crystal, space group, functional, remark, volume [Å³ per atom]
Co2Al3, R-3m, EAM (force field), doubtful: it relaxed to a cell whose proportions differ from the given one's by over 8%, 14.2
ordered Cd0.75Hg0.25Se0.75S0.25, Amm2, PET-OMat-S (machine-learned potential), -, 29.2